Crystal & Space group & Functional & Result \\
\hline
Ru2Ir2Co & R3m & MACE-MPA-0 (machine-learned potential) & lowest Γ-point phonon frequency excluding acoustic modes (imaginary reported as negative) 76.02 1/cm \\
Cs3Ag2Cl3IBr & I-4m2 & PET-OMat-S (machine-learned potential) & E_form -1.40 eV atom⁻¹ \\